DFT results

| crystal | symmetry | theory | vibrational free energy F_vib at T = 50 K [meV per atom] | vibrational free energy F_vib at T = 100 K [meV per atom] | vibrational free energy F_vib at T = 200 K [meV per atom] | vibrational free energy F_vib at T = 298 K [meV per atom] | vibrational free energy F_vib at T = 600 K [meV per atom] | vibrational free energy F_vib at T = 1000 K [meV per atom] |
|---|---|---|---|---|---|---|---|---|
| Ba3ScIrO6 | R-3c | r²SCAN | 52 | 50 | 37 | 16 | -87 | -282 |
| trigonal lithium hexafluorozirconate | - | r²SCAN | 55 | 54 | 44 | 26 | -69 | -251 |
| triclinic CaSb₂F₁₂ | No. 2 | r²SCAN+rVV10 | 56 | 52 | 37 | 14 | -94 | -294 |
| tetragonal SmBi₂O₄Cl | No. 123 | r²SCAN | 47 | 44 | 28 | 4 | -110 | -319 |
| monoclinic Zn₂Ge₃O₈ | No. 12 | r²SCAN | 75 | 74 | 67 | 53 | -23 | -177 |
| monoclinic La₃VO₅(OH)₃ | No. 11 | r²SCAN+U | 105 | 104 | 94 | 78 | -7 | -172 |
| rhombohedral LaMo₃(BO₃)₄ | No. 155 | r²SCAN+U | 97 | 95 | 88 | 74 | 2 | -144 |
| triclinic C₁₀H₁₂S₄ | No. 2 | r²SCAN+rVV10 | 202 | 201 | 194 | 184 | 131 | 23 |
| orthorhombic ordered HgSe₀.₂₅S₀.₇₅ | No. 31 | r²SCAN+rVV10 | 21 | 11 | -21 | -65 | -242 | -537 |
| SnSiP3 | Pnma | r²SCAN | 46 | 43 | 29 | 5 | -107 | -314 |
| triclinic C₁₂H₂₆Cl₂N₂O₂ | No. 2 | r²SCAN+rVV10 | 242 | 241 | 236 | 229 | 189 | 105 |
| Sr2OsH6 | Fm-3m | r²SCAN | 141 | 139 | 131 | 118 | 52 | -78 |
| rhombohedral CsPrS₂ | No. 166 | r²SCAN+rVV10 | 26 | 20 | -3 | -38 | -188 | -447 |
| chalcopyrite copper indium sulfide | No. 122 | r²SCAN | 35 | 30 | 11 | -19 | -151 | -386 |
| Dy2Sn2O7 | Fd-3m | r²SCAN | 64 | 62 | 52 | 34 | -57 | -233 |
| monoclinic Cs₂Ag₂ThSe₄ | No. 12 | r²SCAN+rVV10 | 17 | 9 | -22 | -65 | -241 | -534 |
| Tl3BS3 | P21/m | r²SCAN | 33 | 23 | -9 | -50 | -219 | -501 |
| monoclinic LaMnF₅ | No. 15 | r²SCAN+U | 40 | 36 | 19 | -8 | -131 | -353 |
| ScSeS | C2/m | r²SCAN | 35 | 32 | 15 | -13 | -139 | -365 |
| trigonal EuMg₂Sb₂ | No. 164 | r²SCAN+rVV10 | 26 | 21 | -2 | -37 | -185 | -442 |
| tetragonal ordered In₀.₅Ga₀.₅N | No. 122 | r²SCAN | 70 | 68 | 59 | 42 | -43 | -210 |
| orthorhombic Ca₃AlSb₃ | No. 62 | r²SCAN+rVV10 | 27 | 22 | 0.0 | -34 | -179 | -432 |
| hexagonal KCa(CO₃)F (potassium calcium carbonate fluoride) | No. 187 | r²SCAN | 80 | 78 | 65 | 45 | -52 | -233 |
| hexagonal LaHBr₂ | No. 194 | r²SCAN+rVV10 | 59 | 54 | 34 | 5 | -121 | -343 |
| RbAlSe2 | Fddd | r²SCAN+rVV10 | 28 | 21 | -5 | -42 | -198 | -463 |
| monoclinic Ag₂HgSiSeS₃ | No. 8 | r²SCAN | 32 | 25 | 0.0 | -36 | -187 | -446 |
| Li8TaO6 | P-1 | r²SCAN | 76 | 75 | 70 | 58 | -13 | -162 |
| orthorhombic SrCaMgAsP | No. 36 | r²SCAN+rVV10 | 33 | 30 | 12 | -16 | -145 | -375 |
| SrB2S4 | R-3 | r²SCAN | 64 | 60 | 44 | 21 | -88 | -286 |
| PbFCl-type barium fluoroiodide | - | r²SCAN+rVV10 | 22 | 16 | -11 | -49 | -209 | -481 |
| monoclinic CuAu₂F₈ | No. 14 | r²SCAN | 51 | 47 | 32 | 9 | -103 | -308 |
| CaFeAsF | P4/nmm | r²SCAN | 37 | 35 | 20 | -5 | -124 | -340 |